Computed values

Within DFT-PBEsol, Mn3Mg3Se2Te4 [Cm] is found to have a magnetization M of 1.2 μB per atom. monoclinic NiAuO2 [C2/c] was studied in DFT (r2SCAN), where its magnetization M equals 0.3 μB per atom. monoclinic FeI3 [C2/m] was studied in PBEsol+SOC, where its magnetization M equals 1.1 μB per atom. trigonal Mg3Co2 [P-3m1] (on the lattice of Co2In3) was studied in WC, where its magnetization M equals 0.4 μB per atom. Within DFT (r2SCAN), orthorhombic InCo2Sr2 [Immm] (spins ferromagnetic) is found to have a magnetization M of 0.7 μB per atom. Rh4NiCu5 [P3m1] (+1% biaxial strain in the (0001) plane) was studied in DFT (r2SCAN), where its magnetization M equals 0.1 μB per atom. Within HISS, orthorhombic Zn2Co3B2 [Cmmm] (spins ferromagnetic) (remark: doubtful: the cell isn't fully relaxed) is found to have a magnetization M of 0.5 μB per atom. Within r2SCAN+D3(BJ), cubic RuTiSrBaO6 [F-43m] is found to have a magnetization M of 0.2 μB per atom. tetragonal Ni4PtFeMn4 [P4/m] was studied in DFT (LDA), where its magnetization M equals 1.9 μB per atom. Within DFT-PBEsol, FePt2Zn [Pmmm] (spins 120° spiral) is found to have a magnetization M of 0.0 μB per atom. fcc Ni was studied in DFT (LDA), where its magnetization M equals 0.6 μB per atom. As measured, Ni (Fm-3m) has a saturation moment per atom of 0.606 μB (fcc, 0 K). Co4Ni4N [I4/mmm] (+3.6% uniaxial strain along [001]) was studied in DFT (r2SCAN), where its magnetization M equals 1.0 μB per atom. Within BLYP, orthorhombic PdFeBaP2 [F222] is found to have a magnetization M of 0.0 μB per atom. cubic GaNi2Mg [Fm-3m] (on the lattice of MgPd2Ga) was studied in DFT (LDA) (remark: doubtful), where its magnetization M equals 0.0 μB per atom. MnPdO4 [P21/c] was studied in hybrid DFT (HSE06), where its magnetization M equals 0.0 μB per atom. ReF6 [R-3] (on the lattice of MnF6) was studied in DFT (r2SCAN), where its magnetization M equals 0.1 μB per atom. tetragonal NiPd2Mn [P4/mmm] was studied in DFT (LDA) (remark: not the ground state), where its magnetization M equals 1.1 μB per atom. full-Heusler Ir2MnSi was studied in TPSS, where its magnetization M equals 1.3 μB per atom. tetragonal RuLuCa2O6 [P4/mmm] was studied in DFT (r2SCAN), where its magnetization M equals 0.3 μB per atom. Within r2SCAN+D3(BJ), trigonal SnVHfS6 [P3m1] (spins ferromagnetic) is found to have a magnetization M of 0.1 μB per atom. monoclinic VCsAs2O7 [C2] (+4.5% biaxial strain in the (010) plane, other dimensions held) was studied in DFT (r2SCAN), where its magnetization M equals 0.2 μB per atom. Within revTPSS, cubic Zn4FeLu [F-43m] is found to have a magnetization M of 0.2 μB per atom. Within DFT-PBEsol, Mn5AlSi4 [P4/mmm] (remark: doubtful: it relaxed to a cell whose proportions differ from the given one's by over 8%) is found to have a magnetization M of 0.3 μB per atom. H4MnO2Cl2 [C2/m] (-1.5% uniaxial strain along [001]) was studied in mBJ (remark: not the ground state), where its magnetization M equals 0.6 μB per atom. Within DFT (r2SCAN), Hf2CoIn [P4/mmm] (spins alternating (110) planes) is found to have a magnetization M of 0.0 μB per atom. Within DFT-PBEsol, trigonal AlNdSi2 [P-3m1] (+0.8% biaxial strain in the (0001) plane) is found to have a magnetization M of 0.8 μB per atom. monoclinic CoCuP2O7 [C2] was studied in PBEsol+SOC, where its magnetization M equals 0.4 μB per atom. ErPt2Zn3 [P6/mmm] was studied in DFT-PBEsol, where its magnetization M equals 0.4 μB per atom. Within DFT (r2SCAN), monoclinic V2LaO6 [C2/m] is found to have a magnetization M of 0.1 μB per atom. Within DFT (LDA), Pt4NiCu5 [P4/mmm] (+1% biaxial strain in the (001) plane) is found to have a magnetization M of 0.0 μB per atom. Within PBEsol+SOC, EuMg2AgSi [I4mm] is found to have a magnetization M of 1.4 μB per atom. Within PBEsol+SOC, MnAl3 [P42/mnm] (-0.8% biaxial strain in the (001) plane) is found to have a magnetization M of 0.2 μB per atom.